Q: What does DFT (PBE) give for HfZrNb2O8 in P2/m?
A: The density is 7.523 g/cm³, the mean distance to the nearest neighbour is 2.174 Å, the lattice constant a is 6.176 Å, the lattice constant b is 3.566 Å, the lattice constant c is 6.200 Å and the β of the conventional cell is 109.4 °.

As measured, LiGaS2 (Pna21) has a density of 2.94 g/cm³ (calculated X-ray density).
Task: estimate the DFT (PBEsol) result for LiGaS2 in Cm.
Answer: density 2.921 g/cm³ and mean distance to the nearest neighbour 2.262 Å

Task: estimate the DFT (PBE) result for Cu2FBr in Pmmn.
Answer: density 5.989 g/cm³, mean distance to the nearest neighbour 2.332 Å, lattice constant a 3.664 Å, lattice constant b 5.060 Å, lattice constant c 6.761 Å and mean distance from the Cu site to its 7 nearest neighbours 2.546 Å

Q: What does DFT (r2SCAN) give for Nb4As3P in P1 (P1 chemical order, 50% hetero-pairs)?
A: The density is 7.581 g/cm³, the mean distance to the nearest neighbour is 2.584 Å, the lattice constant a is 6.328 Å, the lattice constant b is 6.855 Å and the lattice constant c is 7.666 Å.

Q: What does DFT (PBE) give for V6Cu2CO in P4/mmm?
A: The density is 6.304 g/cm³, the mean distance to the nearest neighbour is 2.125 Å, the lattice constant a is 3.932 Å, the lattice constant c is 7.847 Å and the mean distance from the V site to its 2 nearest neighbours is 1.965 Å.

Task: estimate the DFT (r2SCAN) result for SnSiO4 in P-6m2.
Answer: density 2.619 g/cm³, mean distance to the nearest neighbour 1.682 Å, lattice constant a 5.740 Å, lattice constant c 9.366 Å and mean distance from the Sn site to its 4 nearest neighbours 1.907 Å

Measurements on NaAlMo2O8 (monoclinic, C2/c) find a density of 3.638 g/cm³ (theoretical density from crystal structure).
Q: What does DFT (PBE) give for NaAlMo2O8 in P2?
A: The density is 4.559 g/cm³, the mean distance to the nearest neighbour is 1.860 Å, the lattice constant a is 4.706 Å, the lattice constant b is 5.785 Å, the lattice constant c is 4.949 Å and the β of the conventional cell is 90.02 °.

When unstrained PtAl2 (Fm-3m) is measured, the density is 7.963 g/cm³ (X-ray).
Task: estimate the DFT (PBEsol) result for fluorite-type PtAl2 in Fm-3m (biaxially strained by +1% in the (001) plane).
Answer: density 8.008 g/cm³, mean distance to the nearest neighbour 2.560 Å, shortest distance from Pt to its first shell of neighbours 2.560 Å, longest distance from Pt to its first shell of neighbours 2.560 Å and strain normal to the (001) plane -1.201 %

In experiments on BP (sphalerite, F-43m), the density is 2.9 g/cm³ (low-temperature form).
Q: What does DFT (PBE) give for BP in R-3m?
A: The density is 2.936 g/cm³, the mean distance to the nearest neighbour is 1.870 Å, the lattice constant a is 3.221 Å, the lattice constant c is 15.78 Å and the mean distance from the B site to its 4 nearest neighbours is 1.917 Å.

Task: estimate the DFT (PBEsol) result for TiTaNbN3 in I4mm.
Answer: density 9.927 g/cm³, mean distance to the nearest neighbour 2.123 Å, lattice constant a 3.064 Å, lattice constant c 12.96 Å and mean distance from the N site to its 6 nearest neighbours 2.165 Å

Q: What does DFT (PBEsol) give for Pd2RuPtGe4 in Pm?
A: The density is 10.63 g/cm³, the mean distance to the nearest neighbour is 2.462 Å, the lattice constant a is 5.615 Å, the lattice constant b is 3.556 Å, the lattice constant c is 6.254 Å and the β of the conventional cell is 90.15 °.

Q: What does DFT (PBEsol) give for NbMnPb in P-62m?
A: The density is 10.73 g/cm³, the mean distance to the nearest neighbour is 2.713 Å, the lattice constant a is 6.996 Å, the lattice constant c is 3.886 Å and the mean distance from the Pb site to its 9 nearest neighbours is 2.772 Å.